r2SCAN meta-GGA gives P on N's site next to a vacancy of N in wurtzite GaN in P63mc (net spin 1 μB at charge 0 and 0 μB at charge -1) (remark: such values missed their lab check) a Franck–Condon shift d_FC in charge state 0, from the geometry of charge state -1 of 0.65 eV, a Huang–Rhys factor in charge state 0, starting from the geometry of charge state -1 of 22, an effective phonon energy at charge 0, 0/-1 configuration coordinate of 25 meV, a Franck–Condon shift d_FC in charge state -1, from the geometry of charge state 0 of 0.63 eV, a Huang–Rhys factor in charge state -1, starting from the geometry of charge state 0 of 19 and an effective phonon energy at charge -1, 0/-1 configuration coordinate of 28 meV. HSE06 ΔSCF on r2SCAN+rVV10 geometries predicts that a Cl atom (in Cl5Si2; bonded to Si; Cl-Si 2.23 Å) of the adsorbed product of the step O-H* + Si2Cl6 → O-Si(SiCl3)Cl2* + HCl (SiCl3 = trichlorosilyl) on hydroxylated monoclinic HfO2(001) surface (7.6 bridging OH/nm²) (surface concentration Γ = 0.95 nm⁻²) (remark: its lab check passed, but had no case like this; the product may have lower forms) has a Cl 2p3/2 binding energy (referenced to the vacuum level of the adsorbate-free surface, calibrated to one measured line) of 203.19 eV. r2SCAN on HSE06 geometries predicts that the (Hf(Si)–Ge(Si)) defect complex in alpha-quartz silica (charge -1, spin 1/2, about C1 symmetry, nucleus: Si with 4 O at 1.59 to 1.63 Å, 3.08 Å from the atom with the most spin) (remark: a lower, rearranged state exists; the isotropic part lacks core polarization) has a ²⁹Si a_iso of -10.4 MHz and a ²⁹Si dipolar hyperfine coupling T (A∥ = a_iso + 2T) of -0.79 MHz. HSE06 hybrid DFT gives the silicon dangling-bond defect with one germanium, one oxygen and one silicon neighbor close to the interface of SiO2 on Si0.5Ge0.5(001) strained to the silicon lattice constant (0.7 Å into the Si0.5Ge0.5 from interface 2, total charge -1, reaction: Si-H + H in a bond of the channel → bare Si + H2) (remark: one path at one site in one model; the bonds that change differ from those named; this method missed its lab check) a ΔE‡ (forward) of 1.21 eV. r2SCAN meta-GGA gives an O atom (bonded to 2 Ga and 1 Zn; 3.08 Å from the defect) at an O vacancy (charge 0; the missing O was bonded to 2 Ga and 1 Zn; nearest metals Ga at 1.5 Å, Ga at 1.7 Å, Zn at 2.5 Å, Ga at 3.5 Å and Ga at 3.8 Å) in amorphous Ga-Zn oxide (Ga:Zn = 1:1) (remark: not checked against measurements; a learned potential made the glass; with the core hole its sign may differ) an initial-state O 1s core-level shift (CLS) from the mean O binding energy in the defect-free film of 0.10 eV and a change in the atom's initial-state O 1s binding energy on introducing the defect of -0.08 eV. HSE06 hybrid DFT gives interstitial O near the interface of amorphous HfO2 on amorphous InGa3Zn2O8 (0.1 Å into the amorphous HfO2 from interface 2, bonded to 1 Hf + 2 O at charge +2, bonded to 2 Hf + 1 In at charge -2) (remark: one site in one model) a total spin magnetisation in charge state 0 of 0.00 Bohr magnetons, a distance from the O atom to its nearest bonded neighbour, O, charge state 0 of 1.458 Å and a net atomic charge on the O atom from IAO population analysis, charge state 0 of -0.45 e. ωB97X-D3(BJ) gives the transition state of the gas-phase ligand exchange Ir(acac)(cod) + TiCl4 → Ir(cod)Cl + Ti(acac)Cl3 (singlet path, step 2 of 2; acac: acetylacetonate, cod: 1,5-cyclooctadiene) an absolute value of the imaginary frequency of 34 cm⁻¹, a r_Ir–Ti (extra reactant–reactant bond) of 3.41 Å, a Mayer bond index of the additional Ir–Ti bond joining the two reactants of 0.14 and a Hirshfeld group charge Q of the atoms originating from the first reactant of 0.22 e. r2SCAN+rVV10 gives Al- and Nb-codoped o-HfO2 (Pca2₁), Al at 6.25% and Nb at 6.25% of the cation sublattice ((001) thin film, in-plane biaxial strain 0%, one Hf28Al2Nb2O64 quasirandom supercell, homogeneous ferroelectric switching with the path passing through the tetragonal polymorph) (remark: the tetragonal structure is distorted) an average relative displacement of anions and cations on polarization reversal of 0.514 Å and an effective charge of an anion over its travel of -1.96 e. HSE06 hybrid DFT predicts that Al on Si's site next to interstitial Ni in diamond cubic Si in Fd-3m (net spin 1 μB at charge 0 and 0 μB at charge -1) (remark: such values missed their lab check) has a spectral width of the emission at T = 0 K (e⁻ capture, initial q = 0) of 0.08 eV and a luminescence band width at 0 K for capture of a hole by the defect with charge -1 of 0.09 eV. DLPNO-CCSD(T)/CBS//B3LYP-D4 plus ωB97M-V/SMD solvation predicts that the aqueous cleavage of the Si-O bond of Si(OH)2-O in the ring Si(OH)2O(SiH2O) (a cluster model of strained SiO2) by F⁻ with NH4⁺ (3 further explicit waters, etchant at 1 mol/L, its parts already together, associative path) (remark: this method missed its lab check) has a free energy of the pre-reaction complex with respect to the isolated reactants at 25 °C of 13.7 kJ/mol, a first transition-state free energy referenced to the reactants at infinite separation (silicon–fluorine bond formation, 25 °C) of 25.3 kJ/mol, a ΔG_IM relative to the sum of the isolated reactants (adduct intermediate, T = 25 °C) of -33.5 kJ/mol, a G(TS2) − G(separated reactants) for the Si–O bond-breaking step at 25 °C of -27.7 kJ/mol and a Gibbs free energy of the product complex relative to the separated reactants at 25 °C of -81.2 kJ/mol. PBEsol on r2SCAN+rVV10 geometries gives a vacuum-separated ZrO2 (210) slab containing 8 cation planes and constructed from the antipolar orthorhombic structure (space group Pbca) (hkl in the 10.1 × 5.3 × 5.1 Å cell setting, 6 H2O/74 Å² adsorbed on each face) (remark: the same calculation in r2SCAN+rVV10 missed its lab check) a surface energy σ (mean of both faces, relative to the crystal and free H2O at 0 K) of -0.4 J/m2 and a binding energy per adsorbed H2O relative to the pristine film (negative for favorable binding) of -1.455 eV. r2SCAN meta-GGA gives a near-interface Si vacancy in SiO2/Si(111) (7.8 Å from interface 2 into the Si, bonded to 4 Si atoms) (remark: one site in one model; a nearby site is lower; a lower state of another sort isn't counted; the same calculation in HSE06 missed its lab check) a U_eff = E(q+1) + E(q−1) − 2E(q) at q = +1 of 0.17 eV, a U_eff = E(q+1) + E(q−1) − 2E(q) at q = 0 of 0.68 eV, a U_eff = E(q+1) + E(q−1) − 2E(q) at q = -1 of 0.18 eV and a U_eff = E(q+1) + E(q−1) − 2E(q) at q = -2 of 0.66 eV.